Calculated properties

Crystal & Symmetry & Case & lab value & Functional & E$_{vac}$ − E$_F$ [eV] \\
\hline
CoFe & Imma & (001) surface, 11.9 Å film & - & PBE & 4.7 \\
(110)-oriented NiCo$_2$Fe surface & No. 123 & 6.9 Å thick film & - & vdW-DF-cx & 4.8 \\
(10-10)-oriented CuAuSb$_2$ surface & No. 164 & 7.4 Å thick film & - & r2SCAN & 4.4 \\
(0001)-oriented Pt$_2$Si$_3$ surface & No. 194 & 18.0 Å thick film & - & rSCAN & 4.4 \\
(001)-oriented germanium dioxide surface & No. 141 & 6.8 Å thick film & GeO2 (rutile, P42/mnm): work function = 5.5 eV & PBEsol & 6.7 \\
GaPd$_2$Sb & - & (100) slab, ~7 Å thick, indexed on the ordered crystal's axes, outermost Sb replaced by As & - & PBE & 4.5 \\
(110)-oriented InPdLi$_2$ surface & No. 216 & 4.5 Å thick film & - & PW91 & 3.7 \\
Y2AlSi2 & Immm & (100) surface, 6.1 Å film & - & PBEsol & 3.7 \\